Calculated properties

r2SCAN predicts that TiMn4Sn (F-43m) has a largest spin moment within a sphere of 2.82 μB and a best other order less best altermagnet of -85 meV per magnetic atom.